DFT results

We ran HSE on a neutral vacancy on the Sr sublattice in strontium cobalt copper phosphide (Sr<sub>2</sub>CoCuP<sub>2</sub>) (space group No. 187) (24-atom host supercell) and found that its density of states within about 0.4 eV of the Fermi energy is 0.163 states/eV per atom, its spin polarization near the Fermi level is 24.93 % and its maximum local spin moment is 1.791 μB. When a Cl atom occupying a Se lattice site (4-fold site) in titanium selenide (Ti<sub>3</sub>Se<sub>4</sub>) (space group No. 176) (site fraction 1/16) is calculated with r²SCAN, the density of states within about 0.4 eV of the Fermi energy is 0.614 states/eV per atom. We ran r2SCAN+SOC on a neutral vacancy on the In sublattice (4-fold site) in intermetallic RbIn<sub>4</sub> (space group No. 139) (25-atom host supercell) and found that its density of states within about 0.4 eV of the Fermi energy is 0.370 states/eV per atom. When a neutral vacancy on the Mo sublattice in intermetallic V<sub>2</sub>MoCo (space group No. 225) (32-atom host supercell) is calculated with r2SCAN+rVV10, the density of states within about 0.4 eV of the Fermi energy is 0.814 states/eV per atom, the spin polarization near the Fermi level is 40.42 %, the M<sub>tot</sub> per cell is 8.348 μB and the maximum local spin moment is 1.485 μB. We ran N12 on intermetallic MnPt<sub>4</sub>Fe<sub>2</sub>Co<sub>3</sub> (space group No. 10) and found that its density of states within about 0.4 eV of the Fermi energy is 1.262 states/eV per atom, its spin polarization near the Fermi level is -38.86 % and its maximum local spin moment is 3.147 μB. When O substituting for N (site 1 of 2) in ε-Fe2N (space group P-31m) (1 in 9) is calculated with r²SCAN, the density of states within about 0.4 eV of the Fermi energy is 0.529 states/eV per atom, the spin polarization near the Fermi level is -19.69 %, the M<sub>tot</sub> per cell is 57.37 μB and the maximum local spin moment is 3.199 μB. We ran r2SCAN+rVV10 on MoS<sub>3</sub>SeTa (space group No. 164) and found that its density of states within about 0.4 eV of the Fermi energy is 0.316 states/eV per atom. We ran TM on intermetallic Nb<sub>3</sub>MoAl<sub>4</sub> (space group No. 107) and found that its density of states within about 0.4 eV of the Fermi energy is 0.708 states/eV per atom and its E<sub>mix</sub> (ref. MoAl and NbAl, both P4/nmm) is 6.761 meV atom⁻¹. When a neutral Mo-on-Se antisite (next to 2 Mo and 1 Nb) in MoNbS<sub>2</sub>Se<sub>2</sub> (space group No. 2) (24-atom host supercell) is calculated with GFN1-xTB (tight binding), the density of states within about 0.4 eV of the Fermi energy is 0.605 states/eV per atom. We ran GGA-PBEsol on a Ca atom occupying a Sr lattice site in intermetallic Sr<sub>2</sub>AuCu<sub>3</sub>Sn<sub>4</sub> (space group No. 21) (site fraction 1/6) and found that its density of states within about 0.4 eV of the Fermi energy is 0.397 states/eV per atom. When MgLa2Cu4Si3 (space group C222) is calculated with N12, the density of states within about 0.4 eV of the Fermi energy is 0.455 states/eV per atom. We ran r²SCAN on intermetallic CrRh<sub>5</sub> (space group No. 8) and found that its density of states within about 0.4 eV of the Fermi energy is 1.168 states/eV per atom. When a neutral Ga-on-In antisite in intermetallic Au<sub>2</sub>InGa<sub>2</sub> (space group No. 194) (30-atom host supercell) is calculated with r²SCAN, the density of states within about 0.4 eV of the Fermi energy is 0.312 states/eV per atom. When fluorite-type purple plague is calculated with LDA, the density of states within about 0.4 eV of the Fermi energy is 0.296 states/eV per atom. When a neutral vacancy on the Al sublattice (next to 1 Al and 11 Ga) in intermetallic Ga<sub>8</sub>Al<sub>3</sub> (space group No. 12) (44-atom host supercell) is calculated with HSE, the density of states within about 0.4 eV of the Fermi energy is 0.334 states/eV per atom. We ran HSE on Pt substituting for Pd in L12 TiPd3 (space group Pm-3m) (8.33% Pt) and found that its density of states within about 0.4 eV of the Fermi energy is 0.514 states/eV per atom. When a Pb atom occupying an Al lattice site in intermetallic Y<sub>3</sub>Zn<sub>9</sub>Al<sub>2</sub> (space group No. 12) (site fraction 1/4) is calculated with r2SCAN+SOC, the density of states within about 0.4 eV of the Fermi energy is 0.403 states/eV per atom. We ran HSEsol on Al<sub>6</sub>As<sub>3</sub>Ga<sub>12</sub>N<sub>14</sub>O (space group No. 157) and found that its density of states within about 0.4 eV of the Fermi energy is 0.116 states/eV per atom. We ran HISS on intermetallic RhPt<sub>2</sub>Cu<sub>8</sub> (space group No. 12) and found that its density of states within about 0.4 eV of the Fermi energy is 0.230 states/eV per atom. When a neutral vacancy on the C sublattice (site 2 of 2) in CGeSi<sub>2</sub> (space group No. 26) (32-atom host supercell) is calculated with r²SCAN, the density of states within about 0.4 eV of the Fermi energy is 0.149 states/eV per atom. When Ca5Cu2Cd (space group I4/mcm) is calculated with HSE, the density of states within about 0.4 eV of the Fermi energy is 0.552 states/eV per atom. We ran HSE on a neutral Ni-on-Pt antisite (next to 3 In, 4 La, 1 Ni and 3 Pt) in intermetallic La<sub>2</sub>Pt<sub>3</sub>NiIn<sub>2</sub> (space group No. 156) (32-atom host supercell) and found that its density of states within about 0.4 eV of the Fermi energy is 0.428 states/eV per atom. When a neutral vacancy on the N sublattice in tantalum molybdenum nitride (Ta<sub>2</sub>MoN<sub>3</sub>) (space group No. 189) (36-atom host supercell) is calculated with HISS, the density of states within about 0.4 eV of the Fermi energy is 0.291 states/eV per atom. We ran r²SCAN on intermetallic Au<sub>4</sub>LiPd<sub>2</sub> (space group No. 71) and found that its density of states within about 0.4 eV of the Fermi energy is 0.323 states/eV per atom, its G<sub>VRH</sub> is 33.46 GPa, its modulus of elasticity (Hill average) is 92.84 GPa, its E<sub>mix</sub> (ref. Au<sub>4</sub>Li<sub>3</sub> and Au<sub>4</sub>Pd<sub>3</sub>, both Immm) is -15.67 meV atom⁻¹, its ν<sub>H</sub> is 0.387 and its longitudinal acoustic velocity (polycrystalline average) is 3.502 km s⁻¹. We ran r2SCAN+D3(BJ) on a neutral O interstitial in Ta2Rh3 (space group Fdd2) (30-atom cell) and found that its density of states within about 0.4 eV of the Fermi energy is 0.579 states/eV per atom. We ran r2SCAN-L on a Sb atom occupying a Si lattice site (site 5 of 10) in CSi<sub>5</sub> (space group No. 8) (with 10% antimony) and found that its density of states within about 0.4 eV of the Fermi energy is 0.199 states/eV per atom. When PdPt3In4 (space group Im-3m) is calculated with HSE, the density of states within about 0.4 eV of the Fermi energy is 0.286 states/eV per atom, the highest phonon frequency at q = 0 for the cell used in the calculation is 165.2 cm⁻¹ and the E<sub>mix</sub> (ref. PdIn and PtIn, both Pm-3m) is -6.976 meV atom⁻¹. We ran GGA-PBEsol on a neutral La vacancy (6-fold site) in La8As3P3N (space group R-3m) (30-atom cell) and found that its density of states within about 0.4 eV of the Fermi energy is 0.490 states/eV per atom. When a Sr atom occupying a Eu lattice site in europium lanthanum iodide (EuLaI<sub>4</sub>) (space group No. 15) (site fraction 1/4) is calculated with GGA-PBEsol (remark: doubtful), the density of states within about 0.4 eV of the Fermi energy is 0.656 states/eV per atom. When Mg4Sb2N (space group I4/mmm) is calculated with r²SCAN, the density of states within about 0.4 eV of the Fermi energy is 0.375 states/eV per atom. When a neutral vacancy on the Ge sublattice in calcium iridium germanide (CaIr<sub>2</sub>Ge<sub>2</sub>) (space group No. 139) (25-atom host supercell) is calculated with HSE, the density of states within about 0.4 eV of the Fermi energy is 0.331 states/eV per atom. When titanium tin selenide (TiSnSe<sub>4</sub>) (space group No. 13) is calculated with rVV10 (remark: doubtful: it relaxed to a cell whose proportions differ from the given one's by over 8%), the density of states within about 0.4 eV of the Fermi energy is 0.374 states/eV per atom.